Calculated properties

* pristine Co(0001), ordered monolayer of the carboxylic acid C3H6O2 (R-COOH → RCOO* + ½ H2, R = ethyl), molecular coverage 5.44 nm⁻², 2 per periodic cell: rev-vdW-DF2 (remark: not checked against measurements; uncertain by about 0.2 μB) m_spin(coated FM slab) − m_spin(uncoated FM slab) -0.1 μB per molecule